barium calcium titanium oxide (BaCaTi2O6) (Pmm2)
functional: PBEsol
conduction-band effective mass: 0.68 m_e

Ag4In4Te7Se (P1)
functional: MS0
remark: doubtful: it includes the strain energy of another functional's geometry
alloy formation enthalpy from the P21 parent compounds AgInTe2 and AgInSe2: 2.737 meV/atom